[PBE] WNb3O8 (P2/m) (remark: doubtful: it includes the strain energy of another functional's geometry): E_f = -2.31 eV per atom
[PET-OMAD-S (machine-learned potential)] Zn2Cd2SeTe3 (R3m): E_f = -0.42 eV per atom
[PBEsol] Hg4PbSeTe4 (R3m): E_f = -0.13 eV per atom
[LDA] Sn2N2S (P6_3/mmc) (remark: doubtful: it includes the strain energy of another functional's geometry): E_f = -0.02 eV per atom
[rVV10] AgOsCa2O6 (Fm-3m): E_f = -1.59 eV per atom
[PBE] AgIn2 (C2/m) (remark: doubtful: it includes the strain energy of another functional's geometry): E_f = 0.04 eV per atom
[r2SCAN] Li3SbO4 (I4/mmm) (remark: doubtful: it includes the strain energy of another functional's geometry): E_f = -2.04 eV per atom
[PET-OMAD-S (machine-learned potential)] AuY6Ca (P-6m2): E_f = -0.01 eV per atom
[r2SCAN] PtPdAsI (P3m1): E_f = -0.11 eV per atom
[PBEsol] AlFeBi2O6 (Fm-3m): E_f = -1.63 eV per atom
[MACE-MPA-0+D3(BJ) (machine-learned potential)] SnGe2SiO8 (Cmm2): E_f = -2.09 eV per atom
[PBEsol] WCrN2 (P3m1), P3m1 ordered phase, 6% dissimilar pairs: E_f = -0.77 eV per atom
[LAK] PbSnSi6 (R3m) (remark: doubtful: it includes the strain energy of another functional's geometry): E_f = 0.26 eV per atom
[optB88-vdW] MoPtTe4 (P2/m): E_f = -0.08 eV per atom
[TPSS] ideal β-cristobalite GeO2: E_f = -1.59 eV per atom; vs measured: GeO2 (phase not stated): formation enthalpy -537.5 kJ/mol (298 K)
[PBE] TiMoS4 (Cmmm): E_f = -0.89 eV per atom